First-principles data

At the DFT-PBEsol level, a (010)-oriented surface of monoclinic CCoFeGe₂La₂ (Cm) (film thickness 4.0 Å) shows an average nearest-neighbour interatomic distance of 2.141 Å, a film thickness measured between the outermost atomic centers of 2.746 Å and a minimum atomic pair distance r_min of 1.715 Å. According to DFT-PBEsol, a (001)-oriented surface of monoclinic Ga₅Rh₂ (C2/c) (film thickness 3.6 Å) has an average nearest-neighbour interatomic distance of 2.459 Å, a film thickness measured between the outermost atomic centers of 3.850 Å and a minimum atomic pair distance r_min of 2.435 Å. According to DFT (r2SCAN), a (101)-oriented surface of tetragonal Nb₂PdZr₂ (I4/mmm) (film thickness 13.1 Å) has an average nearest-neighbour interatomic distance of 2.792 Å, a film thickness measured between the outermost atomic centers of 12.14 Å and a minimum atomic pair distance r_min of 2.688 Å. According to DFT (r2SCAN), a (001)-oriented surface of tetragonal CuNiTe (P4/nmm) (film thickness 5.8 Å) has an average nearest-neighbour interatomic distance of 2.523 Å, a film thickness measured between the outermost atomic centers of 3.423 Å and a minimum atomic pair distance r_min of 2.456 Å. According to DFT (r2SCAN), a (110)-oriented surface of cubic AuGeLaSr (F4̄3m) (film thickness 10.6 Å) has an average nearest-neighbour interatomic distance of 3.116 Å, a film thickness measured between the outermost atomic centers of 8.692 Å and a minimum atomic pair distance r_min of 3.018 Å. According to DFT-PBEsol, a (100) slab of NbZr₂ (t ≈ 8 Å, outermost Nb atoms replaced with Mo) has an average nearest-neighbour interatomic distance of 2.820 Å, a thickness d from the bottommost to the topmost atom of 6.428 Å and a distance from a substituted site to the nearest host atom in the film of 2.522 Å. According to DFT-PBEsol, the (110) surface of FeCo5Al4 (P4/mmm) (8.0 Å film) has an average nearest-neighbour interatomic distance of 2.395 Å, a film thickness measured between the outermost atomic centers of 6.248 Å and a minimum atomic pair distance r_min of 2.325 Å. At the DFT (r2SCAN) level, a (111)-oriented surface of cubic BNi₆Sn₂ (Fm3̄m) (film thickness 13.0 Å) shows an average nearest-neighbour interatomic distance of 2.089 Å, a film thickness measured between the outermost atomic centers of 11.40 Å and a minimum atomic pair distance r_min of 1.902 Å. At the DFT (r2SCAN) level, the (100) surface of Zr2Pt2Ga (C2/c) (13.3 Å film) shows an average nearest-neighbour interatomic distance of 2.616 Å, a film thickness measured between the outermost atomic centers of 11.48 Å and a minimum atomic pair distance r_min of 2.511 Å. At the DFT (r2SCAN) level, a (112̄0)-oriented surface of rhombohedral HgK₄P₂ (R3̄m) (film thickness 11.2 Å) shows an average nearest-neighbour interatomic distance of 2.851 Å, a film thickness measured between the outermost atomic centers of 8.605 Å and a minimum atomic pair distance r_min of 2.392 Å. At the DFT (r2SCAN) level, the (11-20) surface of BaCaAg2Zn2 (P-3m1) (4.7 Å film) shows an average nearest-neighbour interatomic distance of 2.820 Å, a film thickness measured between the outermost atomic centers of 2.588 Å and a minimum atomic pair distance r_min of 2.597 Å. At the hybrid DFT (HSE06) level, the (11-20) surface of ilmenite-type ZnSnO3 (R-3) (5.3 Å film) shows an average nearest-neighbour interatomic distance of 1.980 Å, a film thickness measured between the outermost atomic centers of 4.418 Å and a minimum atomic pair distance r_min of 1.944 Å.